Computed values

crystal, space group, system, functional, remark, result
HfSiO4, I41/amd, As on O's site, r2SCAN, -, "minimum As–O interatomic distance in charge state +1 1.95 angstrom; Δr(As) from the lattice site, q = +1 0.79 angstrom; minimum As–Si interatomic distance in charge state 0 2.10 angstrom; Δr(As) from the lattice site, q = 0 0.32 angstrom; minimum As–Si interatomic distance in charge state -1 2.08 angstrom; Δr(As) from the lattice site, q = -1 0.66 angstrom"
magnesium aluminum oxide spinel, -, interstitial As atom, HSE06, -, minimum As–O interatomic distance in charge state +5 1.81 angstrom; minimum As–O interatomic distance in charge state +3 1.80 angstrom; minimum As–O interatomic distance in charge state +2 1.78 angstrom; minimum As–O interatomic distance in charge state +1 1.81 angstrom; minimum As–O interatomic distance in charge state 0 1.77 angstrom; minimum As–O interatomic distance in charge state -1 1.83 angstrom
hafnium zirconate, P-1, "Zr-site As, alloy with ordered site occupancies", DD-RSH-CAM, -, "minimum As–O interatomic distance in charge state +1 1.79 angstrom; Δr(As) from the lattice site, q = +1 0.25 angstrom; minimum As–O interatomic distance in charge state -1 1.79 angstrom; Δr(As) from the lattice site, q = -1 0.43 angstrom"
LiNbO3-type lithium metatantalate, -, interstitial As atom, HSE06, -, minimum As–O interatomic distance in charge state +5 1.83 angstrom; minimum As–O interatomic distance in charge state -1 1.98 angstrom; minimum As–Li interatomic distance in charge state -3 2.27 angstrom
tetragonal barium titanium oxide, P4mm, Ba-site As, DD-RSH-CAM, the perfect host is probably unstable at 0 K, "minimum As–O interatomic distance in charge state +3 1.72 angstrom; Δr(As) from the lattice site, q = +3 1.41 angstrom; minimum As–O interatomic distance in charge state +2 1.81 angstrom; Δr(As) from the lattice site, q = +2 1.17 angstrom; minimum As–O interatomic distance in charge state +1 1.81 angstrom; Δr(As) from the lattice site, q = +1 0.98 angstrom"
cubic yttrium(III) oxide, -, interstitial As atom, DD-RSH-CAM, -, minimum As–O interatomic distance in charge state +5 1.83 angstrom; minimum As–O interatomic distance in charge state +3 1.76 angstrom; minimum As–O interatomic distance in charge state +1 2.08 angstrom; minimum As–O interatomic distance in charge state -1 1.91 angstrom; minimum As–Y interatomic distance in charge state -3 2.52 angstrom
cubic strontium titanium oxide, -, O-site As, HSE06, -, "minimum As–O interatomic distance in charge state +5 1.86 angstrom; Δr(As) from the lattice site, q = +5 0.70 angstrom; minimum As–O interatomic distance in charge state +3 1.81 angstrom; Δr(As) from the lattice site, q = +3 0.82 angstrom; minimum As–O interatomic distance in charge state +1 1.91 angstrom; Δr(As) from the lattice site, q = +1 0.15 angstrom"